Relaxed structures from a DFT study of O3 adsorbed on α-cristobalite SiO2(101) with 4.9 NH2 per nm²

They can include metastable forms and reference structures, such as a clean host or a free molecule. Learned potentials proposed many of the starting structures, and made any amorphous part.

A slab (H24N8O59Si32), relaxed in r2SCAN+rVV10 with the first 40 atoms held:
123
Lattice="12.8567 0 0 -2.0524 12.6918 0 0 0 26" pbc="T T F"
H 7.08 2.814 5
H 3.353 5.987 5
H -0.375 9.16 5
H 8.755 12.333 5
H 1.73 0.184 5.474
H 10.859 3.357 5.474
H 7.132 6.53 5.474
H 3.405 9.703 5.474
O 5.86 1.102 6.332
O 2.133 4.275 6.332
O 11.262 7.448 6.332
O 7.535 10.621 6.332
Si 6.589 2.542 6.355
Si 2.862 5.715 6.355
Si -0.866 8.888 6.355
Si 8.264 12.061 6.355
Si 2.254 0.294 6.843
O 9.267 0.518 6.773
Si 11.383 3.467 6.843
O 5.539 3.691 6.773
Si 7.656 6.64 6.843
O 1.812 6.864 6.773
Si 3.929 9.813 6.843
O 10.941 10.037 6.773
O 0 2.816 6.898
O 9.129 5.989 6.898
O 5.402 9.162 6.898
O 1.675 12.335 6.898
Si 5.232 0.017 7.345
O 2.383 1.84 7.29
Si 1.505 3.19 7.345
O 11.512 5.013 7.29
Si 10.634 6.363 7.345
O 7.785 8.186 7.29
Si 6.907 9.536 7.345
O 4.058 11.358 7.29
O 7.806 2.577 7.414
O 4.078 5.75 7.414
O 0.351 8.923 7.414
O 9.48 12.096 7.414
Si 5.376 4.893 7.847
Si 9.103 1.719 7.852
O 10.408 2.672 7.866
O 6.681 5.845 7.866
Si 1.649 8.065 7.851
O 2.954 9.019 7.865
Si 10.778 11.238 7.852
O -0.774 12.191 7.865
O 5.268 0.653 8.824
O 1.541 3.82 8.828
O 10.672 6.991 8.828
O 6.939 10.174 8.824
O 5.164 4.326 9.345
O 8.897 1.161 9.356
O 1.45 7.498 9.35
O 10.571 10.672 9.352
Si 4.662 0.421 10.296
O 0.152 2.169 10.326
Si 0.934 3.585 10.3
O 9.276 5.342 10.324
Si 10.062 6.758 10.298
O 5.551 8.521 10.315
Si 6.334 9.937 10.297
O 1.827 11.697 10.324
O 3.642 1.625 10.636
O -0.086 4.789 10.643
O 9.04 7.959 10.634
O 5.313 11.137 10.647
Si 5.728 4.497 10.848
Si 9.459 1.321 10.865
Si 2.014 7.672 10.857
Si -1.722 10.838 10.86
O 10.932 0.68 10.985
O 7.2 3.848 10.971
O 3.487 7.03 10.988
O -0.247 10.197 10.978
O 9.566 2.875 11.316
O 5.85 6.046 11.298
O 2.119 9.225 11.296
O -1.617 12.389 11.306
O 5.858 0.442 11.381
Si 12.454 1.081 11.39
O 2.121 3.601 11.396
Si 8.716 4.25 11.378
O 11.251 6.77 11.392
Si 5.011 7.431 11.386
O 7.535 9.955 11.377
Si 1.273 10.604 11.383
Si 3.437 2.744 11.797
Si -0.285 5.918 11.794
Si 8.839 9.084 11.79
Si 5.109 12.264 11.8
O 8.467 0.531 11.873
O 4.736 3.714 11.859
O 1.016 6.883 11.862
O 10.145 10.042 11.868
N -0.19 1.744 12.949
N 8.899 4.924 12.94
N 5.255 8.088 12.937
N 1.485 11.263 12.944
H -0.377 2.736 13.071
H 8.75 5.917 13.1
H 5.032 9.064 13.106
H 1.286 12.253 13.068
N 3.208 2.009 13.316
N -0.517 5.186 13.318
N 8.591 8.326 13.3
N 4.856 11.525 13.316
H 2.25 1.939 13.638
H 11.38 5.13 13.634
H 7.616 8.216 13.558
H 3.879 11.423 13.572
H 12.307 1.226 13.737
H 1.132 10.739 13.731
H 8.711 4.381 13.769
H 5.081 7.521 13.753
H 3.857 2.192 14.063
H 0.106 5.428 14.072
H 9.149 8.617 14.087
H 5.409 11.834 14.099
O 6.042 4.601 14.374
O 6.733 3.542 14.466
O 6.629 5.692 14.641

A slab (H24N8O59Si32), relaxed in r2SCAN+rVV10 with the first 40 atoms held:
123
Lattice="12.8567 0 0 -2.0524 12.6918 0 0 0 26" pbc="T T F"
H 7.08 2.814 5
H 3.353 5.987 5
H -0.375 9.16 5
H 8.755 12.333 5
H 1.73 0.184 5.474
H 10.859 3.357 5.474
H 7.132 6.53 5.474
H 3.405 9.703 5.474
O 5.86 1.102 6.332
O 2.133 4.275 6.332
O 11.262 7.448 6.332
O 7.535 10.621 6.332
Si 6.589 2.542 6.355
Si 2.862 5.715 6.355
Si -0.866 8.888 6.355
Si 8.264 12.061 6.355
Si 2.254 0.294 6.843
O 9.267 0.518 6.773
Si 11.383 3.467 6.843
O 5.539 3.691 6.773
Si 7.656 6.64 6.843
O 1.812 6.864 6.773
Si 3.929 9.813 6.843
O 10.941 10.037 6.773
O 0 2.816 6.898
O 9.129 5.989 6.898
O 5.402 9.162 6.898
O 1.675 12.335 6.898
Si 5.232 0.017 7.345
O 2.383 1.84 7.29
Si 1.505 3.19 7.345
O 11.512 5.013 7.29
Si 10.634 6.363 7.345
O 7.785 8.186 7.29
Si 6.907 9.536 7.345
O 4.058 11.358 7.29
O 7.806 2.577 7.414
O 4.078 5.75 7.414
O 0.351 8.923 7.414
O 9.48 12.096 7.414
Si 9.103 1.719 7.849
O 10.407 2.674 7.866
Si 5.374 4.892 7.851
O 6.681 5.844 7.866
Si 1.649 8.065 7.852
O 2.954 9.018 7.865
Si 10.778 11.239 7.851
O -0.773 12.191 7.865
O 5.274 0.644 8.83
O 1.542 3.831 8.822
O 10.665 6.993 8.83
O 6.945 10.169 8.825
O 8.894 1.145 9.342
O 5.158 4.33 9.35
O 1.45 7.498 9.353
O 10.574 10.674 9.352
Si 4.671 0.41 10.305
O 0.178 2.165 10.32
Si 0.944 3.588 10.296
O 9.279 5.348 10.337
Si 10.072 6.757 10.305
O 5.573 8.513 10.33
Si 6.332 9.941 10.293
O 1.835 11.686 10.329
O 3.652 1.615 10.644
O -0.083 4.784 10.647
O 5.311 11.139 10.632
O 9.057 7.963 10.666
Si 9.473 1.307 10.843
O 10.948 0.666 10.941
O 7.208 3.837 10.943
Si 5.734 4.487 10.852
Si 2.016 7.667 10.86
Si -1.708 10.851 10.855
O 3.492 7.025 10.984
O -0.241 10.194 10.975
O 9.586 2.864 11.279
O 5.855 6.038 11.306
O 2.12 9.217 11.307
O -1.599 12.4 11.3
O 5.857 0.422 11.404
Si 12.455 1.085 11.381
O 2.142 3.612 11.381
Si 8.725 4.228 11.366
O 11.266 6.775 11.393
Si 5.013 7.423 11.389
O 7.53 9.972 11.38
Si 1.278 10.6 11.392
Si 3.444 2.74 11.799
Si -0.278 5.912 11.8
Si 8.841 9.122 11.779
Si 5.124 12.257 11.802
O 8.479 0.529 11.851
O 4.752 3.699 11.872
O 1.026 6.872 11.868
O 10.151 10.063 11.866
N -0.236 1.753 12.942
H -0.361 2.758 13.032
N 8.909 4.856 12.95
N 5.232 8.084 12.951
N 1.478 11.261 12.95
H 8.526 5.783 13.098
H 5.036 9.077 13.066
H 1.291 12.253 13.072
N 3.183 2.002 13.312
N -0.527 5.183 13.319
N 8.533 8.478 13.329
N 4.918 11.515 13.317
H 2.212 1.899 13.585
H 11.364 5.073 13.602
H 7.575 8.305 13.61
H 12.104 1.281 13.674
H 8.624 4.253 13.71
H 4.848 7.572 13.733
H 1.117 10.743 13.738
H 3.976 11.463 13.681
H 9.235 8.131 13.959
H 5.613 11.659 14.034
H 3.767 2.251 14.093
H 0.07 5.422 14.094
O 8.453 12.223 14.093
O 9.29 11.378 14.572
O 8.816 10.308 15.049

A slab (H24N8O59Si32), relaxed in r2SCAN+rVV10 with the first 40 atoms held:
123
Lattice="12.8567 0 0 -2.0524 12.6918 0 0 0 26" pbc="T T F"
H 7.08 2.814 5
H 3.353 5.987 5
H -0.375 9.16 5
H 8.755 12.333 5
H 1.73 0.184 5.474
H 10.859 3.357 5.474
H 7.132 6.53 5.474
H 3.405 9.703 5.474
O 5.86 1.102 6.332
O 2.133 4.275 6.332
O 11.262 7.448 6.332
O 7.535 10.621 6.332
Si 6.589 2.542 6.355
Si 2.862 5.715 6.355
Si -0.866 8.888 6.355
Si 8.264 12.061 6.355
Si 2.254 0.294 6.843
O 9.267 0.518 6.773
Si 11.383 3.467 6.843
O 5.539 3.691 6.773
Si 7.656 6.64 6.843
O 1.812 6.864 6.773
Si 3.929 9.813 6.843
O 10.941 10.037 6.773
O 0 2.816 6.898
O 9.129 5.989 6.898
O 5.402 9.162 6.898
O 1.675 12.335 6.898
Si 5.232 0.017 7.345
O 2.383 1.84 7.29
Si 1.505 3.19 7.345
O 11.512 5.013 7.29
Si 10.634 6.363 7.345
O 7.785 8.186 7.29
Si 6.907 9.536 7.345
O 4.058 11.358 7.29
O 7.806 2.577 7.414
O 4.078 5.75 7.414
O 0.351 8.923 7.414
O 9.48 12.096 7.414
Si 1.649 8.066 7.847
Si 9.103 1.719 7.852
O 10.408 2.672 7.866
Si 5.376 4.892 7.852
O 6.681 5.846 7.865
O 2.955 9.018 7.866
Si 10.778 11.239 7.851
O -0.774 12.192 7.865
O 5.264 0.654 8.824
O 1.54 3.826 8.824
O 10.669 6.993 8.828
O 6.945 10.163 8.828
O 1.437 7.5 9.345
O 8.897 1.153 9.352
O 5.169 4.334 9.355
O 10.578 10.671 9.35
Si 4.658 0.419 10.297
O 0.151 2.178 10.324
Si 0.933 3.595 10.295
O 9.28 5.342 10.326
Si 10.062 6.758 10.3
O 5.546 8.517 10.325
Si 6.334 9.932 10.297
O 1.821 11.695 10.315
O 3.638 1.62 10.645
O -0.086 4.799 10.635
O 9.042 7.963 10.642
O 5.313 11.134 10.631
Si 2 7.67 10.849
Si 9.459 1.319 10.86
Si 5.73 4.495 10.865
Si -1.715 10.845 10.857
O 10.934 0.679 10.98
O 7.203 3.853 10.986
O 3.471 7.021 10.973
O -0.242 10.202 10.986
O 9.564 2.871 11.306
O 5.838 6.049 11.315
O 2.121 9.22 11.299
O -1.609 12.398 11.296
O 5.859 0.435 11.378
Si 12.454 1.086 11.384
O 2.129 3.615 11.381
Si 8.725 4.255 11.39
O 11.249 6.773 11.396
Si 4.988 7.424 11.379
O 7.523 9.943 11.392
Si 1.281 10.605 11.386
Si 3.433 2.746 11.799
Si -0.291 5.917 11.797
Si 8.843 9.091 11.794
Si 5.11 12.257 11.79
O 8.468 0.524 11.869
O 4.738 3.706 11.873
O 1.006 6.888 11.859
O 10.144 10.056 11.862
N -0.188 1.745 12.944
N 8.937 4.919 12.948
N 5.172 8.097 12.941
N 1.523 11.263 12.936
H -0.386 2.735 13.068
H 8.753 5.911 13.07
H 5.025 9.091 13.101
H 1.3 12.24 13.104
N 3.178 2.006 13.314
N -0.52 5.18 13.314
N 8.611 8.359 13.318
N 4.863 11.495 13.298
H 2.202 1.906 13.572
H 11.38 5.109 13.637
H 7.651 8.3 13.633
H 3.888 11.385 13.556
H 12.315 1.222 13.732
H 8.576 4.402 13.737
H 4.984 7.554 13.771
H 1.347 10.698 13.753
H 3.734 2.31 14.098
H 0.129 5.365 14.062
H 9.232 8.602 14.072
H 5.421 11.784 14.086
O 2.318 7.806 14.377
O 2.999 6.741 14.462
O 2.915 8.891 14.652

A slab (H24N8O59Si32), relaxed in r2SCAN+rVV10 with the first 40 atoms held:
123
Lattice="12.8567 0 0 -2.0524 12.6918 0 0 0 26" pbc="T T F"
H 7.08 2.814 5
H 3.353 5.987 5
H -0.375 9.16 5
H 8.755 12.333 5
H 1.73 0.184 5.474
H 10.859 3.357 5.474
H 7.132 6.53 5.474
H 3.405 9.703 5.474
O 5.86 1.102 6.332
O 2.133 4.275 6.332
O 11.262 7.448 6.332
O 7.535 10.621 6.332
Si 6.589 2.542 6.355
Si 2.862 5.715 6.355
Si -0.866 8.888 6.355
Si 8.264 12.061 6.355
Si 2.254 0.294 6.843
O 9.267 0.518 6.773
Si 11.383 3.467 6.843
O 5.539 3.691 6.773
Si 7.656 6.64 6.843
O 1.812 6.864 6.773
Si 3.929 9.813 6.843
O 10.941 10.037 6.773
O 0 2.816 6.898
O 9.129 5.989 6.898
O 5.402 9.162 6.898
O 1.675 12.335 6.898
Si 5.232 0.017 7.345
O 2.383 1.84 7.29
Si 1.505 3.19 7.345
O 11.512 5.013 7.29
Si 10.634 6.363 7.345
O 7.785 8.186 7.29
Si 6.907 9.536 7.345
O 4.058 11.358 7.29
O 7.806 2.577 7.414
O 4.078 5.75 7.414
O 0.351 8.923 7.414
O 9.48 12.096 7.414
Si 5.376 4.894 7.845
Si 1.65 8.066 7.849
Si 9.104 1.718 7.856
O 10.409 2.672 7.865
O 6.681 5.845 7.866
O 2.953 9.021 7.865
Si 10.777 11.237 7.851
O -0.774 12.19 7.864
O 5.267 0.644 8.831
O 1.542 3.829 8.827
O 10.664 6.988 8.831
O 6.939 10.168 8.825
O 5.153 4.33 9.341
O 1.459 7.491 9.346
O 10.57 10.662 9.346
O 8.904 1.157 9.358
Si 4.687 0.39 10.308
O 0.211 2.118 10.294
Si 0.927 3.562 10.289
Si 10.061 6.771 10.309
O 5.524 8.541 10.329
Si 6.331 9.944 10.298
O 1.838 11.677 10.336
O 9.28 5.357 10.354
O 9.043 7.976 10.646
O 5.321 11.154 10.637
O 3.67 1.593 10.677
O -0.104 4.741 10.663
Si 5.733 4.523 10.838
Si 9.452 1.339 10.873
O 7.189 3.85 10.948
Si 2.003 7.659 10.859
Si -1.718 10.842 10.851
O 10.926 0.699 11.01
O 3.474 7.005 11.021
O -0.246 10.19 10.969
O 9.543 2.889 11.312
O 5.858 6.074 11.271
O 2.115 9.207 11.306
O -1.599 12.398 11.266
O 5.87 0.43 11.399
Si 12.452 1.081 11.382
O 2.12 3.598 11.389
Si 8.697 4.268 11.405
O 11.272 6.809 11.385
Si 5 7.443 11.395
O 7.527 9.958 11.383
Si 1.27 10.587 11.393
Si 3.449 2.763 11.755
O 4.698 3.779 11.846
Si -0.31 5.893 11.787
O 0.999 6.858 11.844
Si 8.84 9.103 11.801
Si 5.127 12.258 11.813
O 8.473 0.537 11.884
O 10.142 10.066 11.867
N 12.516 1.822 12.915
N 8.832 4.93 12.959
N 5.226 8.085 12.956
N 1.481 11.23 12.958
H 2.977 5.295 13.056
H 8.697 5.927 13.088
H 5.043 9.076 13.099
H 1.223 12.197 13.123
O 3.267 2.002 13.222
H 0.566 2.088 13.294
H -0.646 4.144 13.253
N -0.488 5.149 13.315
N 8.6 8.368 13.319
N 4.879 11.5 13.318
H 11.958 1.406 13.648
H 7.627 8.251 13.584
H 3.906 11.42 13.593
H 1.195 10.666 13.745
H 8.493 4.415 13.757
H 4.899 7.553 13.751
H 11.645 5.538 13.905
N 2.531 5.15 13.962
H 1.513 5.304 13.976
O 2.334 2.652 14.069
H 9.155 8.679 14.101
H 5.452 11.781 14.099
O 2.962 4.156 14.649

A slab (H24N8O56Si32), relaxed in r2SCAN+rVV10 with the first 40 atoms held:
120
Lattice="12.8567 0 0 -2.0524 12.6918 0 0 0 26" pbc="T T F"
H 7.08 2.814 5
H 3.353 5.987 5
H -0.375 9.16 5
H 8.755 12.333 5
H 1.73 0.184 5.474
H 10.859 3.357 5.474
H 7.132 6.53 5.474
H 3.405 9.703 5.474
O 5.86 1.102 6.332
O 2.133 4.275 6.332
O 11.262 7.448 6.332
O 7.535 10.621 6.332
Si 6.589 2.542 6.355
Si 2.862 5.715 6.355
Si -0.866 8.888 6.355
Si 8.264 12.061 6.355
Si 2.254 0.294 6.843
O 9.267 0.518 6.773
Si 11.383 3.467 6.843
O 5.539 3.691 6.773
Si 7.656 6.64 6.843
O 1.812 6.864 6.773
Si 3.929 9.813 6.843
O 10.941 10.037 6.773
O 0 2.816 6.898
O 9.129 5.989 6.898
O 5.402 9.162 6.898
O 1.675 12.335 6.898
Si 5.232 0.017 7.345
O 2.383 1.84 7.29
Si 1.505 3.19 7.345
O 11.512 5.013 7.29
Si 10.634 6.363 7.345
O 7.785 8.186 7.29
Si 6.907 9.536 7.345
O 4.058 11.358 7.29
O 7.806 2.577 7.414
O 4.078 5.75 7.414
O 0.351 8.923 7.414
O 9.48 12.096 7.414
Si 9.103 1.719 7.852
O 10.408 2.672 7.866
Si 5.376 4.892 7.851
O 6.681 5.846 7.865
Si 1.649 8.065 7.851
O 2.954 9.018 7.865
Si 10.778 11.238 7.851
O -0.774 12.191 7.865
O 5.266 0.654 8.824
O 1.54 3.826 8.824
O 10.668 7 8.824
O 6.942 10.173 8.824
O 8.899 1.154 9.353
O 5.172 4.327 9.352
O 1.445 7.5 9.352
O 10.573 10.674 9.352
Si 4.663 0.423 10.297
O 0.157 2.177 10.325
Si 0.935 3.595 10.296
O 9.288 5.35 10.328
Si 10.066 6.769 10.297
O 5.561 8.524 10.327
Si 6.339 9.943 10.297
O 1.832 11.697 10.327
O 3.641 1.624 10.642
O -0.087 4.796 10.639
O 9.043 7.969 10.64
O 5.316 11.143 10.638
Si 9.464 1.325 10.86
Si 5.737 4.499 10.859
Si 2.01 7.671 10.859
Si -1.718 10.844 10.859
O 10.937 0.681 10.981
O 7.21 3.855 10.983
O 3.484 7.029 10.983
O -0.244 10.201 10.981
O 9.572 2.878 11.301
O 5.847 6.052 11.299
O 2.118 9.224 11.299
O -1.609 12.397 11.3
O 5.861 0.446 11.382
Si 12.458 1.086 11.386
O 2.132 3.618 11.382
Si 8.73 4.26 11.387
O 11.264 6.792 11.38
Si 5.004 7.433 11.386
O 7.536 9.965 11.381
Si 1.276 10.605 11.386
Si 3.439 2.751 11.795
Si -0.287 5.922 11.793
Si 8.842 9.096 11.794
Si 5.114 12.269 11.794
O 8.472 0.536 11.871
O 4.744 3.712 11.87
O 1.018 6.881 11.871
O 10.148 10.055 11.871
N -0.184 1.749 12.945
N 8.945 4.92 12.947
N 5.22 8.093 12.947
N 1.492 11.264 12.947
H -0.363 2.743 13.068
H 8.762 5.913 13.071
H 5.033 9.085 13.07
H 1.304 12.255 13.071
N 3.188 2.011 13.312
N -0.539 5.175 13.307
N 8.59 8.352 13.309
N 4.861 11.523 13.307
H 2.215 1.916 13.581
H 11.341 5.073 13.565
H 7.614 8.255 13.571
H 3.886 11.425 13.571
H 12.314 1.233 13.734
H 8.584 4.402 13.735
H 4.854 7.575 13.733
H 1.131 10.744 13.733
H 3.761 2.295 14.09
H 0.017 5.477 14.092
H 9.153 8.645 14.091
H 5.428 11.81 14.089
